Compound  System  Functional  Local moment μ(OH) (within atomic spheres, t = 6.19 fs) [μB]  Local moment μ(OH) (within atomic spheres, t = 13.62 fs) [μB]  Local moment μ(OH) (within atomic spheres, t = 22.49 fs) [μB]  Local moment μ(OH) (within atomic spheres, t = 35.99 fs) [μB]  Local moment μ(OH) (within atomic spheres, t = 51.88 fs) [μB]  Local moment μ(OH) (within atomic spheres, t = 72.88 fs) [μB]
2×1-reconstructed Si0.5Ge0.5(100) with one H on each dimer atom, modified by adding O at 19.6 per nm²  recoil ejection of OH from the surface, individual trajectory after a 7.25 eV surface-normal kick toward the vacuum on OH as a whole, linked to the slab by 1 O–Si bond, its O located 1.43 Å below the uppermost atom, 1.22 nm² cell at 0 K  r²SCAN molecular dynamics  0.00  0.00  0.00  0.59  0.63  0.67